With r²SCAN, we obtain for ZnVAlO4 (Imma) (spins ferromagnetic) a volume of 10.1 Å³/atom.
With MS1, we obtain for C$_{5}$H$_{5}$NO (P4$_{1}$2$_{1}$2) (P = 4 GPa) a calculated band gap of 3.39 eV.